First-principles data

alpha-gallium nitride, Ga vacancy (VGa), charge 0, spin 3/2, about C3v symmetry, nucleus: Ga with 4 N at 1.94 to 1.95 Å, 4.41 Å from the atom with the most spin, mean of 6 alike by DD-PBE0 on HSE06 geometries (remark: the isotropic part lacks core polarization) → gallium-69 contact hyperfine constant -2.49 MHz, Ga-69 dipolar hyperfine constant A_dip (A∥ = A_iso + 2A_dip) 0.22 MHz
monoclinic gallium oxide, O-O pair (Oᵢ–Oᵢ), charge +1, spin 1/2, about C1 symmetry, nucleus: Ga with 6 O at 1.91 to 2.04 Å, 2.02 Å from the atom with the most spin by HSE06 (remark: this charge is never the stable one; the isotropic part lacks core polarization) → gallium-69 contact hyperfine constant -31.8 MHz, Ga-69 dipolar hyperfine constant A_dip (A∥ = A_iso + 2A_dip) 1.61 MHz
InGaZnO4 (space group P2/m), Li on Zn's site next to a vacancy of O, Ga and Zn ordered in rows, charge 0, spin 1/2, on the O site with 3 In and 1 Zn at a mean 2.12 Å, about Cs symmetry, nucleus: Ga with 5 O at 1.86 to 2.14 Å, 3.61 Å from the atom with the most spin, mean of 2 alike by HSE06 (remark: this charge is never the stable one; the isotropic part lacks core polarization) → gallium-69 contact hyperfine constant 60.3 MHz, Ga-69 dipolar hyperfine constant A_dip (A∥ = A_iso + 2A_dip) 1.57 MHz
zincblende gallium phosphide, P vacancy (VP), charge 0, spin 1/2, about Cs symmetry, nucleus: Ga with 3 P at 2.39 to 2.49 Å, 3.59 Å from the atom with the most spin by PBEsol on HSE06 geometries (remark: this charge is never the stable one; rough, as it's sensitive to the k-mesh; the isotropic part lacks core polarization) → gallium-69 contact hyperfine constant 242 MHz, Ga-69 dipolar hyperfine constant A_dip (A∥ = A_iso + 2A_dip) 10.9 MHz